{"compound": "m-HfO2 (-111) slab in vacuum (P21/c, 5 cation layers)", "system": "1 × 3 O removed and 1 × 2 N added per 44 Å² of each surface", "method": "r2SCAN+rVV10", "remark": "not checked against measurements", "surface stress f_xx (x along the 6.69 Å cell edge, tensile > 0) [N/m]": 2.51, "surface stress σ_s perpendicular to the 6.69 Å cell vector (negative if compressive) [N/m]": 5.04, "absolute in-plane shear surface stress parallel to the 6.69 Å cell edge [N/m]": 0.37}